First-principles data

the Rh2MnGa(1 0 0) surface [Fm-3m] (terminated by 2 Rh, with MnGa beneath and, on the other side, MnGa-terminated, with 2 Rh beneath) was studied in r2SCAN meta-GGA, where its average surface energy equals 2.36 J/m^2 and its isotropic part of the mean tensile surface stress equals 1.2 N/m.
the BeZnGe2As4(0 0 1) surface [I-42m] (BeZn-terminated, with 2 As beneath and, on the other side, terminated by 2 As, with 2 Ge beneath) was studied in r2SCAN meta-GGA, where its average surface energy equals 0.90 J/m^2 and its isotropic part of the mean tensile surface stress equals 0.8 N/m.
the Y6MnGe2S14(10-10) surface [P3] (S-terminated, with S and Y beneath) was studied in r2SCAN meta-GGA, where its average surface energy equals 0.68 J/m^2, its occupied surface-state energy referenced to the valence band top equals 0.21 eV and its isotropic part of the mean tensile surface stress equals 1.3 N/m.
Within r2SCAN meta-GGA, the YAg2Zn3(10-10) surface [P6/mmm] (terminated by a half-occupied layer of Ag, with 2 Zn beneath and, on the other side, terminated by a half-occupied layer of Ag, with YZn beneath) is found to have an average surface energy of 1.24 J/m^2 and an isotropic part of the mean tensile surface stress of 0.8 N/m.
the Ca2Cu6P5(0 0 1) surface [I4/mmm] (terminated by a half-occupied layer of Ca, with P beneath) was studied in r2SCAN meta-GGA, where its average surface energy equals 0.91 J/m^2 and its isotropic part of the mean tensile surface stress equals 2.5 N/m.
the Pr9Ga4(1 1 0) surface [I4/m] (Pr-terminated, with Pr and Ga beneath and, on the other side, Ga-terminated, with Pr and Pr beneath) was studied in r2SCAN meta-GGA, where its average surface energy equals 1.02 J/m^2 and its isotropic part of the mean tensile surface stress equals 1.1 N/m.
the anti-Th3P4-type Y4Sb3(2 1 1) surface (Y-terminated, with Y and Sb beneath and, on the other side, Y-terminated, with Sb beneath) was studied in r2SCAN+rVV10, where its average surface energy equals 1.17 J/m^2 and its isotropic part of the mean tensile surface stress equals 0.5 N/m.
Within r2SCAN+rVV10, the (010) surface of Hg2CdSe3 [Cc] (ending in HgCdSe2 over HgCdSe2 and, on the other side, ending in Hg2Se2 over HgCdSe2) is found to have an average surface energy of 0.35 J/m^2 and an isotropic part of the mean tensile surface stress of 0.3 N/m.
The (110) surface of In4Sb3Se [I-42m] (ending in In2SbSe over In2Sb2 and, on the other side, ending in In2Sb2 over In2SbSe) was studied in r2SCAN+rVV10, where its average surface energy equals 0.51 J/m^2 and its isotropic part of the mean tensile surface stress equals 0.7 N/m.
Within r2SCAN meta-GGA, the (100) surface of Ba2NdBiO6 [C2/m] (ending in O over 2 Ba and, on the other side, ending in 2 O over NdBi) is found to have an average surface energy of 0.98 J/m^2, an occupied surface-state energy referenced to the valence band top of 0.54 eV, an energy separation of unfilled surface states below the conduction-band bottom of 0.85 eV and an isotropic part of the mean tensile surface stress of 0.9 N/m.
the SrMg2InGe(0 0 1) surface [I4mm] (terminated by a half-occupied layer of Sr, with Ge beneath and, on the other side, terminated by a half-occupied layer of Sr, with In beneath) was studied in r2SCAN meta-GGA, where its average surface energy equals 0.91 J/m^2 and its isotropic part of the mean tensile surface stress equals 0.9 N/m.
Within r2SCAN+rVV10, the ZnBeTe2(1 0 1) surface [I-42d] (terminated by a half-occupied layer of Zn, with Te beneath) is found to have an average surface energy of 0.81 J/m^2, an occupied surface-state energy referenced to the valence band top of 0.62 eV, an energy separation of unfilled surface states below the conduction-band bottom of 0.30 eV and an isotropic part of the mean tensile surface stress of 0.1 N/m.
Within r2SCAN+rVV10, the Cs3CdCl5(1 1 0) surface [I4/mcm] (Cs2Cl2-terminated, with CsCl2 beneath and, on the other side, CsCl2-terminated, with Cs2Cd2Cl4 beneath) is found to have an average surface energy of 0.28 J/m^2, an occupied surface-state energy referenced to the valence band top of 0.43 eV and an isotropic part of the mean tensile surface stress of 0.1 N/m.
The (011) surface of Rh3IrGe4 [Pm] (ending in 2 Ge over 2 Rh and, on the other side, ending in 2 Ge over RhIr) was studied in r2SCAN meta-GGA, where its average surface energy equals 1.37 J/m^2 and its isotropic part of the mean tensile surface stress equals 0.2 N/m.
Within r2SCAN meta-GGA, the Sr7Hf(BO3)6(10-11) surface [R-3] (Sr-terminated, with O beneath and, on the other side, O-terminated, with B beneath) is found to have an average surface energy of 0.96 J/m^2, an occupied surface-state energy referenced to the valence band top of 0.64 eV and an isotropic part of the mean tensile surface stress of 0.3 N/m.
Within r2SCAN meta-GGA, the TmNiC2(0 1 1) surface [Amm2] (Tm-terminated, with C beneath and, on the other side, Ni-terminated, with C beneath) is found to have an average surface energy of 2.23 J/m^2 and an isotropic part of the mean tensile surface stress of 1.1 N/m.
the YMgAl(10-10) surface [P-62m] (YMgAl-terminated, with Mg beneath and, on the other side, Mg-terminated, with Al beneath) was studied in r2SCAN meta-GGA, where its average surface energy equals 1.33 J/m^2 and its isotropic part of the mean tensile surface stress equals 0.5 N/m.
Within r2SCAN meta-GGA, the Y2FeCoSi2(1 0 3) surface [P-4m2] (Si-terminated, with Y, Fe (out of YFe) and Si beneath and, on the other side, Si-terminated, with Y (out of YFe), Co and Si beneath) is found to have an average surface energy of 1.42 J/m^2 and an isotropic part of the mean tensile surface stress of 0.6 N/m.
Within r2SCAN meta-GGA, the La4NiSi3(0 1 1) surface [Pmm2] (terminated by a half-occupied layer of La, with 2 La and NiSi beneath and, on the other side, terminated by a half-occupied layer of La, with 2 Si beneath) is found to have an average surface energy of 1.16 J/m^2 and an isotropic part of the mean tensile surface stress of 1.6 N/m.
the NbRu2Ir(0 0 1) surface [P4/mmm] (NbIr-terminated, with 2 Ru beneath and, on the other side, terminated by 2 Ru, with NbIr beneath) was studied in r2SCAN meta-GGA, where its average surface energy equals 3.16 J/m^2 and its isotropic part of the mean tensile surface stress equals 3.1 N/m.
the FeCoSn4(1 1 0) surface [I422] (terminated by a half-occupied layer of Sn, with Sn and FeCo beneath) was studied in r2SCAN meta-GGA, where its average surface energy equals 0.59 J/m^2 and its isotropic part of the mean tensile surface stress equals 2.1 N/m.
The (10-14) surface of AgCrSe2 [R3m] (ending in half a plane of Ag over Se) was studied in r2SCAN meta-GGA, where its average surface energy equals 0.43 J/m^2, its energy separation of unfilled surface states below the conduction-band bottom equals 0.31 eV and its isotropic part of the mean tensile surface stress equals 0.6 N/m.
the Sr2CoTaO6(1 0 0) surface [Fm-3m] (Sr2O2-terminated, with CoTaO4 beneath and, on the other side, CoTaO4-terminated, with Sr2O2 beneath) was studied in r2SCAN+U, where its average surface energy equals 1.44 J/m^2, its occupied surface-state energy referenced to the valence band top equals 0.83 eV, its energy separation of unfilled surface states below the conduction-band bottom equals 0.27 eV and its isotropic part of the mean tensile surface stress equals 2.4 N/m.
the half-Heusler NbRuSb(1 0 0) surface (Ru-terminated, with NbSb beneath and, on the other side, NbSb-terminated, with Ru beneath) was studied in r2SCAN meta-GGA, where its average surface energy equals 2.35 J/m^2 and its isotropic part of the mean tensile surface stress equals 2.7 N/m.
Within r2SCAN meta-GGA, the (011) surface of Y7Au2Te2 [Imm2] (ending in Y over Y and Te) is found to have an average surface energy of 0.77 J/m^2 and an isotropic part of the mean tensile surface stress of 0.8 N/m.
Within r2SCAN meta-GGA, the Heusler HoPd2Sn(1 0 0) surface (HoSn-terminated, with 2 Pd beneath and, on the other side, terminated by 2 Pd, with HoSn beneath) is found to have an average surface energy of 1.30 J/m^2 and an isotropic part of the mean tensile surface stress of 1.5 N/m.
Within r2SCAN meta-GGA, the C15 LaMg2(1 1 0) surface [Fd-3m] (LaMg-terminated, with Mg beneath and, on the other side, Mg-terminated, with LaMg beneath) is found to have an average surface energy of 0.94 J/m^2 and an isotropic part of the mean tensile surface stress of 0.3 N/m.
The (20-1) surface of Bi6ZnO8(SO4)2 [C2] (ending in Bi over O and, on the other side, ending in Bi over Bi and O) was studied in r2SCAN meta-GGA, where its average surface energy equals 0.70 J/m^2, its energy separation of unfilled surface states below the conduction-band bottom equals 0.23 eV and its isotropic part of the mean tensile surface stress equals -0.3 N/m.
the BaMgCoF6(1 1 1) surface [C2/c] (F-terminated, with F and Co beneath and, on the other side, F-terminated, with F and Mg beneath) was studied in r2SCAN+U, where its average surface energy equals 0.67 J/m^2, its energy separation of unfilled surface states below the conduction-band bottom equals 0.66 eV and its isotropic part of the mean tensile surface stress equals 0.4 N/m.
Within r2SCAN meta-GGA, the MgZr3N(1 0 0) surface [Pm-3m] (Zr2N-terminated, with MgZr beneath and, on the other side, MgZr-terminated, with Zr2N beneath) is found to have an average surface energy of 1.63 J/m^2 and an isotropic part of the mean tensile surface stress of 2.1 N/m.
Within r2SCAN meta-GGA, the CuGe2As3(0 1 1) surface [Imm2] (terminated by a half-occupied layer of Cu, with As beneath) is found to have an average surface energy of 0.82 J/m^2 and an isotropic part of the mean tensile surface stress of 2.1 N/m.
the Ta4Fe4Si7(1 1 0) surface [I4/mmm] (terminated by 3 Si, with 4 Fe beneath and, on the other side, terminated by 2 Si, with Ta beneath) was studied in r2SCAN meta-GGA, where its average surface energy equals 2.22 J/m^2 and its isotropic part of the mean tensile surface stress equals 1.7 N/m.